First-principles data

Task: estimate the AM05+U result for WV3O8 (tungsten vanadium oxide) (C2/m).
Answer: mean density of states in a window of roughly ±0.4 eV centred on E_F 0.159 states/eV per atom, degree of spin polarisation around E_F 77.76 % and largest atomic spin magnetic moment 1.800 Bohr magnetons

Q: What does rev-vdW-DF2 give for W2Hf2S3Te5 (Pm)?
A: The mean density of states in a window of roughly ±0.4 eV centred on E_F is 0.569 states/eV per atom.

Q: What does PBEsol give for Chevrel-phase NdMo6Se8 (remark: doubtful)?
A: The mean density of states in a window of roughly ±0.4 eV centred on E_F is 0.684 states/eV per atom and the degree of spin polarisation around E_F is 52.66 %.

Q: What does PBE give for Al4HfZrC5 (aluminum hafnium zirconium carbide) (R3m) ((11-20) biaxial strain, ε = -1%)?
A: The mean density of states in a window of roughly ±0.4 eV centred on E_F is 0.154 states/eV per atom, the E_strain is 3.055 meV atom⁻¹ and the avg. in-plane stress (+ = tension) is -4.111 GPa.